Computed values

Task: estimate the DFT (r2SCAN) result for O$_7$V$_3$ [I4/mmm, No. 139].
Answer: compression modulus 172 GPa

Q: What does r2SCAN+rVV10 give for Pt2SnSiSe2 [R3]?
A: The compression modulus is 135 GPa.